DFT results

r²SCAN run on CoCuAg₈ (space group Cmmm, orthorhombic), on the lattice of CoCuPt8 finished: ⟨dNN⟩ = 2.676 Å, average distance from the Ag site to its 12 nearest neighbors = 2.764 Å
HSE run on RbAgO₂ (space group Pmmm, orthorhombic), on the lattice of KAgO2 finished: ⟨dNN⟩ = 2.205 Å, average distance from the Rb site to its 10 nearest neighbors = 2.894 Å
r²SCAN run on CdZn₅O₆ (space group C222, orthorhombic), on the lattice of MgZn5O6 finished: ⟨dNN⟩ = 1.956 Å, average distance from the Cd site to its 4 nearest neighbors = 2.139 Å
r²SCAN run on Cd4SnSe5 (space group I4/mmm), on the lattice of Cd4SnS5 finished: ⟨dNN⟩ = 2.724 Å, average distance from the Se site to its 6 nearest neighbors = 2.763 Å
r²SCAN run on PbZn₄Te₅ (space group Imm2, orthorhombic), on the lattice of HgZn4Te5 finished: ⟨dNN⟩ = 2.644 Å, average distance from the Pb site to its 4 nearest neighbors = 3.061 Å
GGA-PBEsol run on CaMgGe (space group P6₃mc, hexagonal), on the lattice of CaMgSn finished: ⟨dNN⟩ = 2.984 Å, average distance from the Ge site to its 10 nearest neighbors = 3.227 Å
r²SCAN run on D022 tantalum trialuminide, -1.5% biaxial strain in the (100) plane, other dimensions held finished: ⟨dNN⟩ = 2.692 Å, smallest first-neighbour distance of aluminum = 2.692 Å, longest Al bond length in the first coordination shell = 2.840 Å
r²SCAN+rVV10 run on 2H-MoTe2 (space group P63/mmc), +3% shear strain between [1-100] and [0001] finished: ⟨dNN⟩ = 2.718 Å, smallest first-neighbour distance of molybdenum = 2.718 Å, longest Mo bond length in the first coordination shell = 2.724 Å
r²SCAN run on Mg₂La₂Pd (space group I4/mmm, tetragonal), on the lattice of Mg2Sc2Pd finished: ⟨dNN⟩ = 2.890 Å, average distance from the La site to its 13 nearest neighbors = 3.216 Å
HSE run on Mg₂Zn₃Se₄Te (space group R3m, rhombohedral), -3.6% uniaxial strain along [1-100], other dimensions held finished: ⟨dNN⟩ = 2.491 Å, smallest first-neighbour distance of selenium = 2.448 Å, longest Se bond length in the first coordination shell = 2.554 Å
r²SCAN run on Ga₂SiSe (space group I-42d, tetragonal), +1% biaxial strain in the (100) plane, other dimensions held finished: ⟨dNN⟩ = 2.443 Å, smallest first-neighbour distance of silicon = 2.398 Å, longest Si bond length in the first coordination shell = 2.399 Å
r²SCAN run on LuScZnIn (space group I4/mmm, tetragonal), +3% biaxial strain in the (110) plane, other dimensions held finished: ⟨dNN⟩ = 3.042 Å, smallest first-neighbour distance of indium = 3.165 Å, longest In bond length in the first coordination shell = 3.652 Å